Computed values

P21/m NbSe3(001) on R3m BaTiO3(11-20)
functional: r²SCAN+rVV10
shortest interfacial contact distance: 2.13 Å
interfacial dipole: 0.66 eV

Pnma TiSi(210) on Pnma Mg2SiO4(010)
functional: r²SCAN+rVV10
shortest interfacial contact distance: 1.93 Å
interfacial dipole: 1.12 eV

Pm-3n Nb3Au(110) on P-4m2 InGaAs2(100) [zincblende (110)]
functional: r²SCAN+rVV10
shortest interfacial contact distance: 2.57 Å
interfacial dipole: -0.22 eV

Pnma NiSi(001) on Pnna GeAsSe(001)
functional: r²SCAN+rVV10
shortest interfacial contact distance: 2.38 Å
interfacial dipole: -0.45 eV

orthorhombic V₃B₄ (001)/TiO₂ (100) [P4₂/mnm] stack
functional: r²SCAN+rVV10
shortest interfacial contact distance: 1.85 Å
interfacial dipole: -1.43 eV

I41/a BaWO4(001) on Fdd2 Au2O3(110)
functional: r²SCAN+rVV10
shortest interfacial contact distance: 1.97 Å
interfacial dipole: -0.82 eV

orthorhombic Ag₃Sn (100)/monoclinic BaBiO₃ (001) stack
functional: r²SCAN+rVV10
shortest interfacial contact distance: 2.00 Å
interfacial dipole: 1.13 eV

hexagonal Nb₃Te₄ (101̄0)/ferroelectric orthorhombic ZrO₂ (100) stack
functional: r²SCAN+rVV10
shortest interfacial contact distance: 2.06 Å
interfacial dipole: -1.03 eV

cubic PtAl (110)/half-Heusler YPtSb (110) stack
functional: r²SCAN+rVV10
shortest interfacial contact distance: 2.66 Å
interfacial dipole: 1.10 eV

P6/mmm TiB2(0001) on Fd-3m MgSc2S4(100)
functional: r²SCAN+rVV10
shortest interfacial contact distance: 2.36 Å

orthorhombic YSi (010)/rhombohedral Sb₂Te₃ (0001) stack
functional: r²SCAN+rVV10
shortest interfacial contact distance: 3.18 Å
interfacial dipole: -1.59 eV

tetragonal Zr₂Ni (110)/orthorhombic SnS (100) stack
functional: r²SCAN+rVV10
shortest interfacial contact distance: 2.44 Å
interfacial dipole: -0.91 eV

Pmmn Ag3Sn(100) on F-43m InP(110)
functional: r²SCAN+rVV10
shortest interfacial contact distance: 2.50 Å
interfacial dipole: -0.10 eV

rhombohedral Y₂C (101̄4)/chalcopyrite MgGeP₂ (101) stack
functional: r²SCAN+rVV10
shortest interfacial contact distance: 1.79 Å
interfacial dipole: -0.88 eV

tetragonal HfO₂ (101)/monoclinic Ga₂S₃ (010) stack
functional: r²SCAN+rVV10
shortest interfacial contact distance: 1.85 Å

CsCl-type NdHg (110)/monoclinic Cu₂GeS₃ (010) stack
functional: r²SCAN+rVV10
shortest interfacial contact distance: 2.84 Å
interfacial dipole: -1.33 eV

orthorhombic Mo₂C (101)/tetragonal ZrO₂ (101) stack
functional: r²SCAN+rVV10
shortest interfacial contact distance: 2.09 Å
interfacial dipole: -0.24 eV

P63/mmc Ti2AlC(0001) on R-3c InF3(0001)
functional: r²SCAN+rVV10
shortest interfacial contact distance: 2.10 Å
interfacial dipole: -1.04 eV

tetragonal Ta₅Ge₃ (101)/hexagonal AgCoO₂ (0001) stack
functional: r²SCAN+rVV10
shortest interfacial contact distance: 1.98 Å
interfacial dipole: 0.55 eV

hexagonal Ti₂GaC (101̄0)/tetragonal InGaSb₂ (100) [zincblende (110)] stack
functional: r²SCAN+rVV10
shortest interfacial contact distance: 2.38 Å
interfacial dipole: -0.22 eV

hexagonal NiAs (101̄0)/tetragonal LaCuOSe (100) stack
functional: r²SCAN+rVV10
shortest interfacial contact distance: 1.89 Å
interfacial dipole: 1.40 eV

fcc Pt (110)/tetragonal CuInS₂ (110) stack
functional: r²SCAN+rVV10
shortest interfacial contact distance: 2.28 Å
interfacial dipole: 0.69 eV

α-Ti₃AlC₂ (0001)/trigonal SiO₂ (101̄0) stack
functional: r²SCAN+rVV10
shortest interfacial contact distance: 2.00 Å

cubic ZrN (100)/TaN (112̄0) [P6̄2m] stack
functional: r²SCAN+rVV10
shortest interfacial contact distance: 2.14 Å

cubic ScAl₃ (100)/tetragonal Cu₂ZnSiTe₄ (001) stack
functional: r²SCAN+rVV10
shortest interfacial contact distance: 2.61 Å
interfacial dipole: -0.14 eV

orthorhombic LaRh (111)/rhombohedral CuGaO₂ (011̄2) stack
functional: r²SCAN+rVV10
shortest interfacial contact distance: 2.45 Å
interfacial dipole: -0.71 eV

hexagonal Zr₅Al₃C (101̄0)/monoclinic Pb₂O₃ (101̄) stack
functional: r²SCAN+rVV10
shortest interfacial contact distance: 1.78 Å
interfacial dipole: 0.08 eV

trigonal Ta₂C (0001)/tetragonal Ba₂CaWO₆ (101) stack
functional: r²SCAN+rVV10
shortest interfacial contact distance: 2.11 Å
interfacial dipole: 4.91 eV

hexagonal Ta₂AlC (0001)/hexagonal AcCl₃ (101̄0) stack
functional: r²SCAN+rVV10
shortest interfacial contact distance: 2.54 Å
interfacial dipole: 1.03 eV

cubic ZrRu (100)/cubic Cs₂SnCl₆ (100) stack
functional: r²SCAN+rVV10
shortest interfacial contact distance: 2.63 Å
interfacial dipole: 0.61 eV

CsCl-type ThTe (111)/InSe (0001) [P6₃/mmc] stack
functional: r²SCAN+rVV10
shortest interfacial contact distance: 2.84 Å
interfacial dipole: -2.54 eV

cubic Ir (100)/zinc-blende AlSb (100) stack
functional: r²SCAN+rVV10
shortest interfacial contact distance: 2.45 Å
interfacial dipole: 0.26 eV